Calculated properties

- Ba2SrCaTi4O12 [I4/mmm]: LDA volume 11.7 Å³/atom
- ZrTi2VO8 [Cm]: GGA-PBE magnetic moment 0.08 μB/atom
- AlGaNAs [#156], +2.4% uniaxial strain along [11-20]: r2SCAN+rVV10 density of states within about 0.2 eV of the Fermi level 0.075 states/eV per atom
- AlSb: PBE+D3 theoretical band gap 1.28 eV [experimental value: band gap = 1.62 eV (300 K)]
- Au3InO2 [#67]: LDA (remark: doubtful: it relaxed to a cell whose proportions differ from the given one's by over 8%) volume 17.8 Å³/atom
- Ga3AlO6 [R3], -1.5% biaxial strain in the (0001) plane: GFN1-xTB (tight binding) energy relative to the unstrained cell 4.497 meV/atom, mean in-plane stress, positive in tension -4.763 GPa
- In2O [Pn-3m]: WC density of states within about 0.2 eV of the Fermi level 0.547 states/eV per atom
- CrLiP2O7 [#4]: PBE+U magnetic moment 0.27 μB/atom